Simulation summary

PBE+D3 predicts that trigonal calcium zinc phosphide CaZn2P2 (P-3m1, #164) has a calculated electronic band gap of 0.82 eV.